Computed values

formula & space group & functional & remark & result \\
\hline
Y$_{2}$FeNi & I4$_{1}$md & r²SCAN & - & site magnetic moment (max.) 2.67 μ_B; saturation magnetization 0.00 T; abs(P(E$_{F}$)) 0.00 %; energetic preference for ferromagnetism over the lowest-lying alternative ordering -83 meV per magnetic atom \\
YMo$_{2}$N$_{5}$ & P$\bar{1}$ & r²SCAN & the magnetic order is undecided & net magnetic moment μ 0.0 Bohr magnetons per atom \\
TlLa2InO6 & P21/c & HSE & - & calculated direct gap E$_{g}$^dir 2.94 eV; calculated density 7.93 g/cm³ \\
CuSiO$_{3}$ & C2/c & r2SCAN+U & not an altermagnet & current spin polarization P (maximized over direction) 0.00 %; maximum altermagnetic spin splitting 0.00 eV; average altermagnetic spin splitting 0.000 eV \\